With rev-vdW-DF2, we obtain for In2SeS (P3m1) a net magnetization of 0.00 μB/atom.